Compound, Symmetry, Method, Remark, ΔEf [eV/atom], experiment
Ba2Sn2HfZr3O12, Cm, GGA-PBE, -, -3.03, -
PdAuPb8, C222, PET-MAD-S 1.6 (machine-learned potential), -, -0.11, -
rock-salt ZrN, Fm-3m, GGA-PBE, -, -1.76, "formation enthalpy -87 kcal/mol, or -1.89 eV/atom (298 K)"
LiSbTe2, P-421m, GGA-PBEsol, -, -0.39, -
Si2GeSn, R3m, MACE-MPA-0 (machine-learned potential), -, 0.11, -
In3Se2S, Cm, PBE+D3(BJ), -, -0.53, -
LaPt2GeSi, P4/nmm, WC, doubtful: it includes the strain energy of another functional's geometry, -1.06, -
Ta2Nb4N3, C2/m, PET-OMAD-S (machine-learned potential), -, -1.08, -